{"compound": "m-ZrO2 (-111) slab in vacuum (P21/c, 6 cation layers)", "system": "adsorbate-free, 2 Gd substituted for Zr and 1 O removed per 44 Å² cell, Gd at the film center", "method": "one-shot HSE06 on r2SCAN+rVV10 orbitals and geometries", "remark": "not checked against measurements", "ΔE_sol (host + bixbyite Gd2O3 → doped host + monoclinic ZrO2) [eV per Gd]": 0.678}